compound; method; remark; calculated E_Tauc [eV]; refractive index at 633 nm
(B2O3)0.574(P2O5)0.165(SiO2)0.261 glass; r2SCAN with HSE06's shift; a learned potential made the glass; 7.63; 1.492
glassy Zr₂₇.₇Ti₃Ta₂.₃O₆₇.₁; r2SCAN with HSE06's shift; a learned potential made the glass; 4.61; 2.212
glassy Al₃₅.₁Ta₃.₅O₆₁.₄; r2SCAN with HSE06's shift; a learned potential made the glass; 5.14; 1.743
glassy Al₂₃.₉Si₉Hf₄.₅O₆₂.₇; r2SCAN with HSE06's shift; a learned potential made the glass; 6.12; 1.695